Calculated properties

Within DFT-r2SCAN, gallium(III) phosphide in P63mc (hexagonal wurtzite, tensile loading parallel to [0001], cell otherwise free to deform) (remark: on a coarse k-mesh that may miss the band edges) is found to have a band gap at the r2SCAN maximum stress of 0.48 eV. Mode I cleavage on (110) in beryllium selenide in F-43m (cleaved between atomic layers 1.83 Å apart, each surface terminated by both Be and Se) was studied in DFT-r2SCAN (remark: on a k-mesh that may miss the band edges), where its calculated band gap at a rigid opening of 0.15 Å equals 3.11 eV, its calculated band gap at a rigid opening of 0.3 Å equals 3.09 eV, its calculated band gap at a rigid opening of 0.45 Å equals 3.07 eV, its calculated band gap at a rigid opening of 0.54 Å equals 3.05 eV, its calculated band gap at a rigid opening of 0.6 Å equals 3.04 eV and its calculated band gap at a rigid opening of 0.8 Å equals 3.01 eV.